{"formula": "Cd2HgZnSe4", "sg": "Imm2", "xc": "Stillinger-Weber (force field)", "cell volume per atom [A^3/atom]": 26}
{"formula": "HNiTe2", "sg": "Pmn2_1", "xc": "HSE06", "remark": "doubtful: it includes the strain energy of another functional's geometry", "formation enthalpy [eV per atom]": -0.1}